First-principles data

- V3B4 [Immm]: SevenNet-l3i5 (machine-learned potential) lowest optical phonon at the zone centre (negative if imaginary) 166.8 cm⁻¹